Simulation summary

gaseous AlMe2Br⁺, doublet, cation of: bromodimethylaluminium by ωB97X-D3(BJ) -> highest Hirshfeld spin population among the methyl ligands 0.69, unpaired spin population on bromine from Hirshfeld analysis 0.05
gaseous GaMe2(NCO)⁺, doublet, cation of: (isocyanato)dimethylgallium by ωB97X-D3(BJ) -> highest Hirshfeld spin population among the methyl ligands 0.67, Hirshfeld spin population on the isocyanato ligand 0.09
gaseous GaMe2(OMe)⁻, doublet, anion of: methoxodimethylgallium by ωB97X-D3(BJ) (remark: the ion is at best metastable) -> highest Hirshfeld spin population among the methyl ligands 0.11, OCH3 group spin population (Hirshfeld) 0.08
gaseous SnMe3(CH2SiMe3)⁺, doublet, cation of: trimethyl(trimethylsilylmethyl)tin by ωB97X-D3(BJ) -> highest Hirshfeld spin population among the methyl ligands 0.10, Hirshfeld spin population on the trimethylsilylmethyl ligand 0.74
gaseous BMe2(OtBu)⁺, doublet, cation of: (tert-butoxy)dimethylborane by ωB97X-D3(BJ) -> highest Hirshfeld spin population among the methyl ligands 0.38, spin population on t-BuO (Hirshfeld) 0.26
gaseous SnMe3(OH)⁻, doublet, anion of: hydroxotrimethyltin by ωB97X-D3(BJ) (remark: the ion is at best metastable) -> highest Hirshfeld spin population among the methyl ligands 0.22, Hirshfeld Nα − Nβ for the hydroxo ligand 0.20
gaseous InMe3(NH3)⁺, doublet, cation of: amminetrimethylindium by ωB97X-D3(BJ) -> highest Hirshfeld spin population among the methyl ligands 0.80, integrated Hirshfeld spin density on the NH₃ ligand 0.00
gaseous SnMe3(SMe)⁻, doublet, anion of: (methanethiolato)trimethyltin by ωB97X-D3(BJ) (remark: the ion is at best metastable) -> highest Hirshfeld spin population among the methyl ligands 0.20, Hirshfeld spin population on the methanethiolato ligand 0.28
gaseous AlMe2(OMe)⁺, doublet, cation of: methoxodimethylaluminium by ωB97X-D3(BJ) -> highest Hirshfeld spin population among the methyl ligands 0.68, OCH3 group spin population (Hirshfeld) 0.05
gaseous GaMe2(OAc)⁺, doublet, cation of: (acetato)dimethylgallium by ωB97X-D3(BJ) -> highest Hirshfeld spin population among the methyl ligands 0.71, Hirshfeld spin population on the acetato ligand 0.03
gaseous SnMe3(GeH3)⁻, doublet, anion of: (germyl)trimethyltin by ωB97X-D3(BJ) (remark: the ion is at best metastable) -> highest Hirshfeld spin population among the methyl ligands 0.19, Hirshfeld spin population on the germyl ligand 0.39
gaseous GaMe2(OSiH3)⁺, doublet, cation of: dimethyl(siloxo)gallium by ωB97X-D3(BJ) -> highest Hirshfeld spin population among the methyl ligands 0.68, Hirshfeld spin population on the siloxo ligand 0.08